Calculated properties

Crystal  System  Theory  Remark  Result
a-InGaZnO4 cooled at a rate of 270 × 10¹² K/s  O atom (bonded to 2 In and 1 Zn; to 2 In and 2 Zn without the defect; 3.19 Å from the defect) at interstitial H (charge -1; as H on metal; nearest metals Zn at 1.6 Å, In at 1.8 Å, Zn at 3.0 Å, Ga at 3.2 Å and In at 3.3 Å)  LAK on r2SCAN geometries  such values missed their lab check; a learned potential made the glass; usually not the lowest form at this charge; includes a lasting rearrangement of the glass  C_Q(¹⁷O) 3.85 MHz
amorphous 1:1:2 indium-gallium-zinc oxide  O atom (bonded to 2 In, 1 Ga and 1 Zn at 1.85 to 2.30 Å), sample 1, generated by quenching, no defect introduced  r2SCAN with semicore states  such values missed their lab check; a learned potential made the glass  C_Q(¹⁷O) 2.79 MHz
amorphous 2:2:1 indium-gallium-zinc oxide  O atom (bonded to 1 In and 2 Ga at 1.80 to 2.14 Å), sample 6, generated by quenching, no defect introduced  HSE06 on r2SCAN geometries  such values missed their lab check; a learned potential made the glass  C_Q(¹⁷O) 5.44 MHz
amorphous 2:1:1 indium-gallium-zinc oxide  O atom (bonded to 2 In and 1 Ga; 3.55 Å from the defect) at an O vacancy holding one H (charge +1; as H on metal; the missing O was bonded to 4 In; nearest metals In at 2.0 Å, In at 2.3 Å, In at 2.5 Å, In at 2.7 Å and In at 3.6 Å)  r2SCAN meta-GGA  such values missed their lab check; a learned potential made the glass  C_Q(¹⁷O) 4.72 MHz; quadrupolar asymmetry parameter η_Q 0.36
amorphous 3:1:1 indium-gallium-zinc oxide  O atom (bonded to 3 In and 1 Ga; 2.98 Å from the defect) at an O vacancy holding one H (charge -1; as H on metal; the missing O was bonded to 2 In and 1 Ga; nearest metals Ga at 1.9 Å, In at 2.2 Å, In at 2.5 Å, In at 3.5 Å and In at 3.7 Å)  HSE06 on r2SCAN geometries  such values missed their lab check; a learned potential made the glass; it may ionize in a larger cell; metals trap two of the electrons, and in HSE06 such forms are almost never as stable as charge +1  C_Q(¹⁷O) -3.01 MHz